Compound & Case & Functional & Remark & m$_{opt}$,∥c (undoped host, RBA, matched electron concentration) [mₑ] & Free-carrier optical mass for light polarized perpendicular to c (rigid-band host, equal electron concentration) [mₑ] \\
\hline
hexagonal wurtzite CdS (P6₃mc) containing 5.5×10²⁰ I per cm³ on S sites, 2.78% of them & periodically arranged neutral impurities, cell dimensions from r2SCAN+rVV10 for the undoped crystal, no spin-orbit interaction & LAK on r²SCAN geometries & the same calculation in HSE06 missed its lab check & 0.364 & 0.393 \\